formula  space group  case  theory  result
ZrN (B1) structure at a richness in nitrogen of 0.6  -  -  Ours   (PBE, five facets)  {100} area fraction 90.2 %; average work function 2.72 eV; work function spread 1220 meV; average surface stress 2.69 N/m
Th2Ge  I4/mcm  (101) surface  PBE  work function φ 3.0 eV
B2 C6 Rb3  R-3m  -  r²SCAN+rVV10  mean atomic volume 30 Å^3/atom
WN2  P-6m2  -  HSE06  theoretical direct band gap 2.00 eV
Ca2 O1 Sn1 Sr1 (110) surface  P4/mmm  -  r2SCAN  ionisation energy 2.1 eV
Si: the Si(001) surface with 1 B, 1 C, 1 Si and 1 H added, structure c4b8b2  -  -  Ours   (PBEsol)  total energy change from the initial state -0.04 eV
Ba1 Pt1  Fm-3m  -  PBE  total magnetic moment per atom 0.0 Bohr magnetons per atom
SmVO4  I41/a  (123) surface  r2SCAN  γ_surf 1.1 J/m2